Calculated properties

B3LYP-D4/C-PCM run on second transition state in the aqueous cleavage of the Si-C bond of SiF3-CH3 (a cluster model of a low-k organosilicate) by water, 3 further explicit waters, in pure water, associative path; at this point: Si-C breaks and 2 H transfers finished: distance between the central Si and the leaving C = 2.041 Å, absolute value of the imaginary frequency = 1211 1/cm